Computed values

Formula & Symmetry & Case & Theory & Remark & Formation energy [eV] \\
\hline
Al$_{6}$PAs$_{3}$Sb$_{2}$ & Pm & neutral vacant As site (Va$_\text{As}$) (site 2 of 3), 24-atom cell, from the pure elements & HSE & doubtful: it includes the strain energy of another functional's geometry & 3.96 \\